Computed values

compound & symmetry & system & method & remark & result \\
\hline
orthorhombic Sc2AgZn & Cmcm, #63 & - & r2SCAN+D3(BJ)-ATM & - & near-Fermi-level density of states (DOS, window half-width ≈ 0.2 eV) 0.673 states/eV per atom \\
trigonal CoAu2In2 & P3m1, #156 & - & DFT (r2SCAN) & - & lowest optical phonon frequency at Γ (imaginary shown as negative) 68.63 1/cm \\
monoclinic ordered Zr0.5Ti0.5O2 & C2, #5 & - & DFT (r2SCAN) & - & smallest first-neighbour distance of oxygen 1.869 angstrom; first-shell O bond distance (max.) 2.171 angstrom \\
CsKMg2SbAs & Imm2 & - & DFT (r2SCAN) & - & formation energy per atom -0.78 eV atom⁻¹ \\
tetragonal BeGaAlTe4 & I-4, #82 & +1.6% biaxial strain in the (001) plane & DFT (r2SCAN) & without LO-TO splitting & highest-frequency Γ mode without LO–TO splitting 433 1/cm \\
AgC4N3 & Ima2 & - & r2SCAN+D3(BJ) & without LO-TO splitting & highest-frequency Γ mode without LO–TO splitting 2304 1/cm \\
MgNbRuIr & F-43m & - & DFT (LDA) & - & isotropic aggregate V_P 5.774 km s⁻¹; S-wave velocity of the polycrystalline material 3.097 km s⁻¹; Debye temperature Θ_D from the average sound velocity 419.0 K \\
trigonal K2AgRhH6 & P-3m1, #164 & on the lattice of Rb2AgRhH6 & DFT (r2SCAN) & - & calculated direct band gap 2.495 eV \\